Q: What does B2GP-PLYP-D3(BJ)//ωB97X-D3(BJ) give for the gas-phase dissociation ZnMe(CH2SiMe3) → Zn(CH2SiMe3) + CH3 (remark: not checked against measurements)?
A: The bond dissociation energy D_0 is 3.06 eV.

Task: estimate the B2GP-PLYP-D3(BJ)//ωB97X-D3(BJ) result for the dissociation of gaseous ZrBr into Zr and Br atoms (remark: not checked against measurements; includes a large, rough spin-orbit shift; a ground state's spin is unsure; an atom's spin-orbit lowering may be too small).
Answer: bond dissociation energy D_0 4.02 eV

Q: What does r2SCAN-D4//ωB97X-D3(BJ) give for the dissociation of gaseous CF3OCHF2 into CHF2O and CF3 (parent molecule: difluoromethyl trifluoromethyl ether) (remark: not checked against measurements)?
A: The bond dissociation energy D_0 is 4.11 eV.

Task: estimate the B2GP-PLYP-D3(BJ)//ωB97X-D3(BJ) result for the gas-phase dissociation AlMe2(OAc) → AlMe2 + OAc (remark: not checked against measurements).
Answer: bond dissociation energy D_0 5.97 eV

Task: estimate the B2GP-PLYP-D3(BJ)//ωB97X-D3(BJ) result for the gas-phase dissociation W(OMe)4 → W(OMe)3 + OCH3 (remark: not checked against measurements).
Answer: bond dissociation energy D_0 4.24 eV

Task: estimate the ωB97M-V//ωB97X-D3(BJ) result for the gas-phase dissociation SiH2(NEtMe) → SiH2 + NEtMe (remark: not checked against measurements).
Answer: bond dissociation energy D_0 2.82 eV

Q: What does r2SCAN-D4//ωB97X-D3(BJ) give for the symmetric cleavage of gas-phase S2F10 to give SF5 + SF5 (parent molecule: disulfur decafluoride) (remark: not checked against measurements)?
A: The bond dissociation energy D_0 is 1.37 eV.

Task: estimate the B2GP-PLYP-D3(BJ)//ωB97X-D3(BJ) result for the gas-phase dissociation TaCl4(OMe) → TaCl4 + OCH3 (remark: not checked against measurements).
Answer: bond dissociation energy D_0 4.25 eV

Q: What does B2GP-PLYP-D3(BJ)//ωB97X-D3(BJ) give for the gas-phase dissociation B(SiCl3)Cl2 → BCl2 + SiCl3 (remark: not checked against measurements)?
A: The bond dissociation energy D_0 is 3.70 eV.

Q: What does r2SCAN-D4//ωB97X-D3(BJ) give for the gas-phase dissociation C6HF5 → C6HF4 (SMILES Fc1[c]cc(F)c(F)c1F) + F (parent molecule: pentafluorobenzene) (remark: not checked against measurements)?
A: The bond dissociation energy D_0 is 5.17 eV.

Task: estimate the B2GP-PLYP-D3(BJ)//ωB97X-D3(BJ) result for the gas-phase dissociation SnMe2(iPr) → SnMe2 + iPr (remark: not checked against measurements).
Answer: bond dissociation energy D_0 1.31 eV

Q: What does r2SCAN-D4//ωB97X-D3(BJ) give for the gas-phase dissociation SiH2(thf) → SiH(thf) + H (thf: tetrahydrofuran) (remark: not checked against measurements)?
A: The bond dissociation energy D_0 is 3.16 eV.

Task: estimate the ωB97M-V//ωB97X-D3(BJ) result for CFClI2 → CFClI + I (gas phase) (remark: not checked against measurements).
Answer: bond dissociation energy D_0 1.79 eV

Task: estimate the B2GP-PLYP-D3(BJ)//ωB97X-D3(BJ) result for the gas-phase dissociation Zr(MeCp)Me(OMe) → Zr(MeCp)Me + OCH3 (remark: not checked against measurements).
Answer: bond dissociation energy D_0 5.21 eV

Q: What does B2GP-PLYP-D3(BJ)//ωB97X-D3(BJ) give for SbHBr → SbBr + H (gas phase) (remark: not checked against measurements)?
A: The bond dissociation energy D_0 is 2.41 eV.

Q: What does PBE0-D3(BJ)//ωB97X-D3(BJ) give for the gas-phase dissociation Nb(vinyl)F4 → NbF4 + C2H3 (remark: not checked against measurements)?
A: The bond dissociation energy D_0 is 2.65 eV.